Computed values

Al₃Hf (I4/mmm), Al-rich by 0.2 at.%, D0_22 phase
functional: PBEsol + dilute-defect thermodynamics
remark: the same calculation in r2SCAN missed its lab check on diffusion in compounds
Q_eff for basal-plane diffusion via Al vacancies at 300 °C, E_f + E_m: 3.79 eV
Q_eff for basal-plane diffusion via Hf vacancies at 300 °C, E_f + E_m: 3.26 eV
effective activation energy for diffusion in the basal plane via the Al antisite-vacancy pair at 300 °C (formation + migration): 3.12 eV
effective activation energy for diffusion in the basal plane via the Hf antisite-vacancy pair at 300 °C (formation + migration): 6.83 eV
effective activation energy for divacancy-mediated diffusion in the basal plane at 300 °C (formation + migration): 4.20 eV
effective activation energy for Al interstitial-mediated diffusion in the basal plane at 300 °C (formation + migration): 1.71 eV